{"formula": "AuIn₂Sn₂Sb", "sg": "No. 166", "xc": "r2SCAN meta-GGA", "remark": "doubtful", "D(E) averaged from about 0.4 eV below to about 0.4 eV above E_F [states/eV per atom]": 0.477}
{"formula": "HfTaSe₃Te", "sg": "No. 156", "case": "neutral selenium-site vacancy (V_Se) (site 1 of 3), 24 atoms per supercell", "xc": "r2SCAN+D3(BJ)", "D(E) averaged from about 0.4 eV below to about 0.4 eV above E_F [states/eV per atom]": 0.493}
{"formula": "MgPd₅Ga₂", "sg": "No. 139", "case": "neutral palladium-site vacancy (V_Pd) (next to 4 Ga, 2 Mg and 6 Pd), 32 atoms per supercell", "xc": "optB88-vdW", "D(E) averaged from about 0.4 eV below to about 0.4 eV above E_F [states/eV per atom]": 0.286}
{"formula": "Ti2MnTe6", "case": "As substituting for Te (next to 2 Mn and 1 Ti) in a sheet, 1 in 18", "xc": "HSE06 hybrid DFT", "D(E) averaged from about 0.4 eV below to about 0.4 eV above E_F [states/eV per atom]": 0.213, "largest local magnetic moment (spin contribution) [μB]": 4.169}
{"formula": "MoAl₅", "sg": "No. 167", "xc": "r2SCAN meta-GGA", "D(E) averaged from about 0.4 eV below to about 0.4 eV above E_F [states/eV per atom]": 0.243}
{"formula": "SrCa₃Ag₄", "sg": "No. 25", "case": "silver-site lead (Pb_Ag) (next to 2 Ag, 6 Ca and 1 Sr), 1 out of 16", "xc": "HSE06 hybrid DFT", "D(E) averaged from about 0.4 eV below to about 0.4 eV above E_F [states/eV per atom]": 0.457}
{"formula": "Ba₈La", "sg": "No. 139", "xc": "DFT (PBEsol)", "D(E) averaged from about 0.4 eV below to about 0.4 eV above E_F [states/eV per atom]": 1.736}
{"formula": "BaMgPdZn", "sg": "R3m", "xc": "DFT (PBEsol)", "D(E) averaged from about 0.4 eV below to about 0.4 eV above E_F [states/eV per atom]": 0.553}
{"formula": "kotulskite (PdTe)", "sg": "No. 194", "xc": "r2SCAN+SOC", "D(E) averaged from about 0.4 eV below to about 0.4 eV above E_F [states/eV per atom]": 0.497}
{"formula": "Hf₅IrNi₂", "sg": "No. 69", "case": "neutral antisite iridium on the nickel sublattice (Ir_Ni), 32 atoms per supercell", "xc": "DFT (PBEsol)", "D(E) averaged from about 0.4 eV below to about 0.4 eV above E_F [states/eV per atom]": 0.986}
{"formula": "Ba₅AuAg₄", "sg": "No. 123", "xc": "BEEF-vdW", "D(E) averaged from about 0.4 eV below to about 0.4 eV above E_F [states/eV per atom]": 0.837}
{"formula": "Li2PdSb", "sg": "F-43m", "xc": "HSE06 hybrid DFT", "D(E) averaged from about 0.4 eV below to about 0.4 eV above E_F [states/eV per atom]": 0.266}
{"formula": "Nb3Fe7CoAl", "sg": "P3m1", "case": "neutral Fe vacancy (next to 1 Co and 5 Fe), 36-atom cell", "xc": "DFT (PBEsol)", "remark": "not the ground state; doubtful", "D(E) averaged from about 0.4 eV below to about 0.4 eV above E_F [states/eV per atom]": 1.114, "near-E_F spin polarization [%]": 3.53, "net spin magnetic moment per cell [μB]": 8.346, "largest local magnetic moment (spin contribution) [μB]": 1.526}
{"formula": "RhCu₇", "sg": "No. 225", "xc": "r2SCAN meta-GGA", "D(E) averaged from about 0.4 eV below to about 0.4 eV above E_F [states/eV per atom]": 0.466}
{"formula": "SnC", "sg": "No. 10", "xc": "DFT-LDA", "D(E) averaged from about 0.4 eV below to about 0.4 eV above E_F [states/eV per atom]": 0.082}
{"formula": "Sc4In2O", "sg": "I4/mmm", "case": "neutral In-on-Sc antisite (10-fold site), 35-atom cell", "xc": "r2SCAN+D3(BJ)", "D(E) averaged from about 0.4 eV below to about 0.4 eV above E_F [states/eV per atom]": 0.451}
{"formula": "BaPdGeSi₂", "sg": "No. 107", "xc": "r2SCAN meta-GGA", "D(E) averaged from about 0.4 eV below to about 0.4 eV above E_F [states/eV per atom]": 0.322}
{"formula": "Ta₂Si", "sg": "No. 140", "xc": "LAK", "D(E) averaged from about 0.4 eV below to about 0.4 eV above E_F [states/eV per atom]": 0.508}
{"formula": "K3Ag2F7", "sg": "Ccce", "case": "neutral F vacancy (site 2 of 3), 24-atom cell", "xc": "HISS", "D(E) averaged from about 0.4 eV below to about 0.4 eV above E_F [states/eV per atom]": 0.210}
{"formula": "W₄Ag", "sg": "No. 87", "xc": "HSE06 hybrid DFT", "D(E) averaged from about 0.4 eV below to about 0.4 eV above E_F [states/eV per atom]": 0.581}
{"formula": "Nb4AgAu11", "sg": "Fmm2", "case": "close pair", "xc": "DFT (PBEsol)", "D(E) averaged from about 0.4 eV below to about 0.4 eV above E_F [states/eV per atom]": 0.544, "pair interaction energy E_int (negative values indicate attraction) [eV]": 0.038}
{"formula": "Ca2Ru2O7", "sg": "I41/amd", "xc": "r2SCAN meta-GGA", "D(E) averaged from about 0.4 eV below to about 0.4 eV above E_F [states/eV per atom]": 0.645}
{"formula": "LaAl", "sg": "No. 63", "case": "aluminum-site cadmium (Cd_Al) (10-fold site), 1 out of 16", "xc": "DFT (PBEsol)", "D(E) averaged from about 0.4 eV below to about 0.4 eV above E_F [states/eV per atom]": 0.710}
{"formula": "Fe₁₂PtPd₃", "sg": "No. 229", "case": "palladium-site gold (Au_Pd), 1 out of 6", "xc": "DFT (PBEsol)", "D(E) averaged from about 0.4 eV below to about 0.4 eV above E_F [states/eV per atom]": 1.157, "near-E_F spin polarization [%]": -42.51, "net spin magnetic moment per cell [μB]": 66.21, "largest local magnetic moment (spin contribution) [μB]": 2.696}